DFT results

We ran r2SCAN on a (100) slab of Mg4CdS5 (space group I-4m2) (Mg4CdS5 termination above Mg4CdS5) and found that its occupied surface-state energy referenced to the valence band top is 0.28 eV and its isotropic part of the surface stress tensor (positive for tension) is 0.0 N/m.
When a (0001) slab of α-sodium hexafluoroarsenate (half a layer of Na termination above 3 F) is calculated with r2SCAN, the occupied surface-state energy referenced to the valence band top is 0.46 eV and the isotropic part of the surface stress tensor (positive for tension) is -0.6 N/m.
We ran r2SCAN on a (110) slab of K3LiP2O7 (space group C2221) (O termination above Li and O) and found that its occupied surface-state energy referenced to the valence band top is 0.75 eV, its energy of the lowest unoccupied surface state below the CBM is 0.74 eV and its isotropic part of the surface stress tensor (positive for tension) is -0.2 N/m.
When a (110) slab of Ca2Sn3O8 (space group C2/m) (O termination above O and Ca) is calculated with r2SCAN, the occupied surface-state energy referenced to the valence band top is 0.70 eV and the isotropic part of the surface stress tensor (positive for tension) is 0.7 N/m.
We ran r2SCAN on a (010) slab of dicalcium silicate (Ca2SiO4) (space group P21/c) (Ca termination above O, O, Ca and O) and found that its occupied surface-state energy referenced to the valence band top is 0.69 eV, its energy of the lowest unoccupied surface state below the CBM is 1.21 eV and its isotropic part of the surface stress tensor (positive for tension) is -0.2 N/m.
When a (001) slab of Gd2IrO6 (space group P212121) (O termination above O, O and Ir) is calculated with r2SCAN, the occupied surface-state energy referenced to the valence band top is 0.69 eV and the isotropic part of the surface stress tensor (positive for tension) is -0.1 N/m.
We ran r2SCAN on a (011) slab of alpha-bismuth arsenate (O termination above O and BiAs) and found that its occupied surface-state energy referenced to the valence band top is 0.34 eV and its isotropic part of the surface stress tensor (positive for tension) is 0.5 N/m.
When a (001) slab of potassium oxopentachloromolybdate(V) (K2MoOCl5) (space group Pnma) (Cl termination above OCl and Cl) is calculated with r2SCAN+rVV10, the occupied surface-state energy referenced to the valence band top is 0.23 eV and the isotropic part of the surface stress tensor (positive for tension) is 0.0 N/m.
When a (31-1) slab of Sr2Ru3O8 (space group C2/m) (O termination above O and Ru) is calculated with r2SCAN, the occupied surface-state energy referenced to the valence band top is 0.11 eV and the isotropic part of the surface stress tensor (positive for tension) is 0.6 N/m.
When the (10-1) surface of Li3NbO4 (space group P2/c) (ending in Li3NbO4 over Li3NbO4) is calculated with r2SCAN, the occupied surface-state energy referenced to the valence band top is 0.38 eV and the isotropic part of the surface stress tensor (positive for tension) is 1.9 N/m.
We ran r2SCAN+rVV10 on a (010) slab of Sr6Se5S (space group C2/m) (Sr2Se2 termination above Sr2SeS) and found that its occupied surface-state energy referenced to the valence band top is 0.63 eV and its isotropic part of the surface stress tensor (positive for tension) is 0.6 N/m.
When a (110) slab of NbVO4 (space group I41md) (2 O termination above NbV) is calculated with r2SCAN+U, the occupied surface-state energy referenced to the valence band top is 0.17 eV and the isotropic part of the surface stress tensor (positive for tension) is 0.4 N/m.
We ran r2SCAN+U on the (001) surface of CaCoP2O7 (space group P-1) (ending in O over O and CaP) and found that its occupied surface-state energy referenced to the valence band top is 0.44 eV and its isotropic part of the surface stress tensor (positive for tension) is 0.8 N/m.
We ran r2SCAN on the (10-1) surface of Sr2RhSbO6 (space group P21/c) (ending in 2 O over O) and found that its occupied surface-state energy referenced to the valence band top is 0.12 eV, its energy of the lowest unoccupied surface state below the CBM is 0.33 eV and its isotropic part of the surface stress tensor (positive for tension) is 0.8 N/m.
When a (100) slab of LiSrBO3 (space group P21/c) (O termination above Li) is calculated with r2SCAN, the occupied surface-state energy referenced to the valence band top is 0.41 eV, the energy of the lowest unoccupied surface state below the CBM is 0.41 eV and the isotropic part of the surface stress tensor (positive for tension) is -0.4 N/m.
When a (001) slab of RbGd2CuSe4 (space group Cmcm) (half a layer of RbCuSe termination above Se) is calculated with r2SCAN+rVV10, the occupied surface-state energy referenced to the valence band top is 0.34 eV and the isotropic part of the surface stress tensor (positive for tension) is 0.2 N/m.